According to PBEsol + Boltzmann transport, atomically smooth, adsorbate-free Si-terminated RhSi(001) with the MnP structure (cut with its top layer 0.73 Å above the next (Si) layer, primitive surface cell) (remark: the same calculation in r2SCAN missed its lab check on pure metals) has a drift-momentum loss fraction 1 − p on electron scattering (specular = 0) of 0.336, a surface-scattering contribution to the resistivity–thickness product per surface, thick-film limit, averaged over current directions of 45.43 μΩ cm nm, a dρ/d(1/t) per surface in the thick-film limit, J ∥ [010] of 3.56 μΩ cm nm, a dρ/d(1/t) per surface in the thick-film limit, J ∥ [100] of 87.29 μΩ cm nm, a pre-relaxation diffuseness 1 - p of electron scattering (0 if perfectly specular) of 0.365 and a dρ/d(1/t) per surface in the thick-film limit for specularity parameter p = 0 of 135.01 μΩ cm nm. According to RPBE//r2SCAN+rVV10, a full inhibitor layer of acetylacetone (enol) (bound by Hacac → C5H7O2* + ½ H2) on bare Mo(110) (1.54 nm² cell, 3.3 molecules per nm²) (remark: r2SCAN+rVV10 missed its lab check on layers' densities and losses; this form may be reached only by further steps) has an average reaction energy per molecule of -0.38 eV and a ΔE_rxn for re-adsorbing the most weakly bound molecule of 1.00 eV. At the HISS level, V_O near the SiO2/Si(110) interface (3.5 Å into the amorphous SiO2 from interface 1, at a site bonded to 2 Si, Fermi level at the VBM of Si, against O2 molecules) (remark: one site in one model; not converged with the cell's size; not checked against measurements) shows a formation energy of the +2 charge state of 8.12 eV. According to HISS, interstitial O in amorphous InGaZnO4 (cooled at 270 K/ps) (at a site where it rests at charge 0 as a peroxide ion, with O bonded to In at 2.18 Å, In at 2.21 Å, and O bonded to In at 2.11 Å, Fermi level at the conduction band minimum, against ½O2) (remark: a learned potential made the glass; not checked against measurements, and a related check on crystals missed; one site in one model) has an energy required to form the defect in charge state 0 of 0.78 eV and an energy required to form the defect in charge state -2 of -1.54 eV. According to DFT-r2SCAN, germanium telluride (space group R3m, No. 160) (polar rhombohedral structure, in tension along [0001], other stresses relaxed) has an interatomic distance of the most elongated Ge-Te neighbor pair at 7.5% strain in tension of 3.466 Å, an interatomic distance of the most elongated Ge-Te neighbor pair at 8.8% strain in tension of 3.493 Å, an interatomic distance of the most elongated Ge-Te neighbor pair at 10% strain in tension of 3.522 Å, an interatomic distance of the most elongated Ge-Te neighbor pair at 11% strain in tension of 3.544 Å, an interatomic distance of the most elongated Ge-Te neighbor pair at 12.5% strain in tension of 3.581 Å and an interatomic distance of the most elongated Ge-Te neighbor pair at 15% strain in tension of 3.639 Å. At the a collision-limit estimate on PBE0-D3(BJ) level, the gas-phase reaction Hf(SiCl3)(NMe2)3 → Hf(NMe2)3 + SiCl3 (remark: not checked against measurements) shows a log₁₀ of the upper-bound high-pressure-limit rate coefficient in s⁻¹ at 200 °C of -16.7, a log₁₀ of the upper-bound high-pressure-limit rate coefficient in s⁻¹ at 300 °C of -10.2 and a log₁₀ of the upper-bound high-pressure-limit rate coefficient in s⁻¹ at 400 °C of -5.7. According to DD-PBE0 on HSE06 geometries, a lanthanum dopant on a hafnium site in HZO (space group Pc, No. 7) (polar orthorhombic phase, Hf and Zr in alternate (001) planes, charge 0, spin 1/2, about C1 symmetry, nucleus: La with 8 O at 2.22 to 3.03 Å, part of the defect, 4.7 Å from the atom with the most spin) (remark: a lower, rearranged state exists; the defect's images may have set the spin's place) has an atomic spin population (Voronoi partitioning) of 0.010 electrons. At the r2SCAN-D4//PBE0-D3(BJ) level, the gas-phase reaction MoHI3 → MoI2 + HI (remark: not checked against measurements) shows a ΔrH(298 K) of 212.8 kJ/mol. At the r2SCAN+rVV10 level, the reaction MoOF4 → MoF4* + O* on bare Pt(111) (1.07 nm² cell) (remark: this method missed its lab check on barriers; its electronic state is in doubt) shows a reaction barrier from the adsorbed state of 1.13 eV and an apparent barrier (transition state vs. separated reactants) of 0.47 eV. According to a collision-limit estimate on ωB97M(2)//PBE0-D3(BJ), the gas-phase reaction SiMe3(OH) → SiMe3 + OH (remark: not checked against measurements) has a log₁₀ of the upper-bound high-pressure-limit rate coefficient in s⁻¹ at 200 °C of -42.7, a log₁₀ of the upper-bound high-pressure-limit rate coefficient in s⁻¹ at 300 °C of -32.2 and a log₁₀ of the upper-bound high-pressure-limit rate coefficient in s⁻¹ at 400 °C of -24.8. According to DFT-PBEsol, Sb substituting for Si at the coincidence interface of tetragonal MoSi2(110) with Si-terminated 3C-SiC(111) (one solute atom per 0.71 nm², matched at 4:9 surface cells, rotated by 0.1°, SiC strained by -2% and -2.3%) (remark: the same calculation in r2SCAN missed its lab check; an idealized interface, with no sites tried inside the SiC) has a change in ideal work of separation per segregant atom, Rice-Wang thermodynamic model, segregant on the MoSi2 fracture surface (negative if embrittling) of -1.23 eV. According to ωB97M-V without VV10//ωB97X-D3(BJ), gaseous Si(OMe)3(OCH2CF3) (name: trimethoxy(2,2,2-trifluoroethoxy)silane) (remark: not checked against measurements) has a mean static electronic polarizability volume α′ of 15.1 Å3. According to DFT-r2SCAN, a free-standing (0001) nanofilm (thickness 1.75 nm) of molybdenum phosphide (space group P-6m2, No. 187) (11 atomic layers, both faces Mo-terminated, with 5.5 N atoms/nm² adsorbed in an ordered layer on the top face) has a N(E_F) per atom of the conductor of 0.503 states/(eV atom). According to PBEsol + Landauer transport, the hcp Ru(0001) / Lu-terminated C15 Al2Lu(111) junction (listed from the bottom up, matched at 4:1 surface cells, strained by up to 0.4%, close-packed rows parallel) (remark: the same calculation in r2SCAN missed its lab check on sharp joins of pure metals; an idealized interface) has a RA product of 2.56 fΩ m², an electron reflection coefficient R (mean), bottom Ru side incidence of 84.0 %, an average reflection probability of electrons arriving from the overlying Al2Lu of 50.6 % and an area-normalised Landauer conductance, G/A of 0.2634 ×10¹⁵ S/m². At the DFT-PBEsol level, polar orthorhombic (Pca21) HfO2 with Sc on 6.25% of the cation sites and compensating vacancies on 1.56% of the O sites ((111) film at -2% biaxial strain, one quasi-random Hf30Sc2O63 cell) (remark: not checked against measurements) shows a unit-cell parameter a of 5.173 Å, a unit-cell edge b of 4.978 Å and a unit-cell parameter c of 5.031 Å. At the binary-encounter-Bethe (BEB) theory on Hartree-Fock orbitals with an ωB97M-V threshold level, gaseous GeClBr2 (name: dibromochlorogermyl radical) (remark: not checked against measurements) shows a k_ion (Maxwellian electrons, k_BT = 2 eV) of 3.4e-16 m³/s, a k_ion (Maxwellian electrons, k_BT = 3 eV) of 3e-15 m³/s, a k_ion (Maxwellian electrons, k_BT = 5 eV) of 2e-14 m³/s and a k_ion (Maxwellian electrons, k_BT = 10 eV) of 1e-13 m³/s. According to DFT-HSE06, Ge on Mo's site in free-standing monolayer 2H-MoSe2 (remark: the spin is unsure; may be a broken-symmetry spin state; such sites, shapes and spins missed their lab check) has an overall spin moment when the charge is +1 of 1 Bohr magnetons. At the DFT-r2SCAN level, an In atom (bonded to 5 O; 3.28 Å from the defect) at an O vacancy holding two H (charge 0; as two H on metals; the missing O was bonded to 4 Ga; nearest metals Ga at 1.6 Å, Ga at 2.1 Å, Ga at 2.3 Å, Ga at 2.3 Å and Ga at 3.2 Å) in amorphous In-Ga oxide (In:Ga = 1:2) (remark: such values missed their lab check, which had only other elements; a learned potential made the glass) shows a ¹¹⁵In nuclear quadrupole coupling constant (C_Q) of 155 MHz and a quadrupolar asymmetry parameter η_Q of 0.81. According to PBEsol on HSE06 geometries, a defect pair of a phosphorus dopant on a silicon site and a nitrogen vacancy in beta-silicon nitride (space group P63/m, No. 176) (charge +1, spin 1/2, on the N site with 3 Si at a mean 1.74 Å, about C1 symmetry, nucleus: Si with 3 N at 1.73 to 1.75 Å, 2.96 Å from the atom with the most spin) (remark: this charge is never the stable one; the isotropic part lacks core polarization) has a ²⁹Si isotropic hf coupling (A_xx + A_yy + A_zz)/3 of -233 MHz and a ²⁹Si anisotropic hyperfine parameter b (with A∥ = a + 2b) of -17.3 MHz. According to DFT (LDA), perovskite CaZrO3 ((111) film at +2% biaxial strain, space group P21/c) (remark: not checked against measurements) has an E(strained) − E(stress-free) of 33.1 meV per formula unit and an average biaxial stress (+ tensile, − compressive) of 4.1 GPa. According to r2SCAN+rVV10, wurtzite-structure AlN with 16.7% of its cation sites occupied by Y ((0001) film at +2% biaxial strain, one quasi-random Al40Y8N48 cell) has a cell volume normalised by the number of cation sites of 23.37 Å3, a c/a axial ratio of 1.518, a ⟨u⟩ of 0.3944 and a mean of the two in-plane normal stresses (positive in tension) of 6.8 GPa. At the ωB97M-V//r2SCAN+rVV10 level, the reaction O-H* + HfI4 → O-HfI3* + HI at a full inhibitor layer of aniline (bound by aniline + OH* → C6H6N* + H2O; 4.2 per nm²) on amorphous HfO2 with 6.7 OH per nm² (1.19 nm² cell) (remark: not checked against measurements; one patch of a glass that a learned potential made; other bonds change too) shows an energy of the adsorbed products relative to the separated reactants of 0.71 eV and a reaction energy between isolated reactants and isolated products of -0.58 eV. At the LAK on r2SCAN geometries level, an O atom (bonded to 3 In; 3.62 Å from the defect) at interstitial H (charge -1; as H on metal; nearest metals In at 1.7 Å, In at 2.4 Å, In at 3.1 Å, Zn at 3.3 Å and Zn at 3.6 Å) in amorphous In-Ga-Zn oxide (In:Ga:Zn = 4:2:3) (remark: such values missed their lab check; a learned potential made the glass; usually not the lowest form at this charge) shows a ¹⁷O QCC (C_Q) of 5.78 MHz. At the DFT-r2SCAN level, the noncentrosymmetric orthorhombic Pca2₁ polymorph of ZrO2 ((111) film at -3% biaxial strain, uniform polarization reversal through the tetragonal structure) (remark: the same calculation in r2SCAN+rVV10 missed its lab check; the tetragonal structure is distorted; real films switch at far lower fields) shows a homogeneous-switching coercive field from the path's steepest slope, forward of 11.4 MV/cm and a theoretical intrinsic coercivity from the steepest slope of the polarization-reversal path, backward of 11.4 MV/cm.